First-principles data

a-Si3N4 with 4.3 NH2/nm² and 4.3 NH/nm², H2O adsorbed on a full inhibitor layer of pivalic acid (bound by tBuCOOH + NH2* → C5H9O2* + NH3; 3.4 per nm²), lateral cell area: 1.16 nm² by r2SCAN+rVV10 (remark: one patch of a glass that a learned potential made; the slab has a lower form) -> difference in cell dipole moment, after minus before adsorption (positive if its positive end points outward) 0.04 e Å, zero-point correction to the adsorption energy, ΔE_ZPE 0.11 eV, harmonic ΔS of adsorption at 250 °C and 1 bar -147 J/(mol K)
amorphous SiO2 with 4.1 OH per nm², (diisopropylamino)silane adsorbed, 1.45 nm² cell by r2SCAN+rVV10 (remark: one patch of a glass that a learned potential made; the reference surface relaxed to a lower form; the slab has a lower form) -> difference in cell dipole moment, after minus before adsorption (positive if its positive end points outward) -0.10 e Å, zero-point correction to the adsorption energy, ΔE_ZPE 0.05 eV, harmonic ΔS of adsorption at 250 °C and 1 bar -217 J/(mol K)
clean Ru(0001), (dimethylamino)dimethyl(octyl)silane adsorbed, lateral cell area: 1.57 nm² by r2SCAN+rVV10 (remark: crowded by its periodic images) -> difference in cell dipole moment, after minus before adsorption (positive if its positive end points outward) 1.25 e Å, adsorption-induced work function change -1.45 eV, zero-point correction to the adsorption energy, ΔE_ZPE -0.12 eV, harmonic ΔS of adsorption at 250 °C and 1 bar -260 J/(mol K)
TiN (100), bare, pyrrole adsorbed, lateral cell area: 1.16 nm² by r2SCAN+rVV10 -> difference in cell dipole moment, after minus before adsorption (positive if its positive end points outward) 0.22 e Å, adsorption-induced work function change -0.35 eV, zero-point correction to the adsorption energy, ΔE_ZPE 0.03 eV, harmonic ΔS of adsorption at 250 °C and 1 bar -151 J/(mol K)
amorphous Ta2O5 surface with an OH density of 4.7 nm⁻², H2 adsorbed on a full inhibitor layer of butanethiol (bound by BuSH + OH* → C4H9S* + H2O; 3.1 per nm²), lateral cell area: 1.27 nm² by r2SCAN+rVV10 (remark: one patch of a glass that a learned potential made; the slab has a lower form) -> difference in cell dipole moment, after minus before adsorption (positive if its positive end points outward) -0.01 e Å, zero-point correction to the adsorption energy, ΔE_ZPE 0.08 eV, harmonic ΔS of adsorption at 250 °C and 1 bar -87 J/(mol K)
m-HfO2(-111) with surface hydroxyls present as bridging OH (2.3 nm⁻²) and terminal OH (2.3 nm⁻²), aniline adsorbed, lateral cell area: 1.31 nm² by r2SCAN+rVV10 -> difference in cell dipole moment, after minus before adsorption (positive if its positive end points outward) 0.42 e Å, zero-point correction to the adsorption energy, ΔE_ZPE 0.08 eV, harmonic ΔS of adsorption at 250 °C and 1 bar -190 J/(mol K)
amorphous Al2O3 surface with an OH density of 7.2 nm⁻², butylamine adsorbed, lateral cell area: 1.11 nm² by r2SCAN+rVV10 (remark: one patch of a glass that a learned potential made; the slab has a lower form) -> difference in cell dipole moment, after minus before adsorption (positive if its positive end points outward) 0.45 e Å, zero-point correction to the adsorption energy, ΔE_ZPE 0.10 eV, harmonic ΔS of adsorption at 250 °C and 1 bar -193 J/(mol K)